We ran HSE06 on triclinic Ba₂MnNiAs₂N (P1) (remark: doubtful) and found that its net magnetic moment is 0.29 μB/atom.
When tetragonal Sc₄Co₃Ga (P4/mmm) is calculated with rMS-RPBEl, the net magnetic moment is 0.15 μB/atom.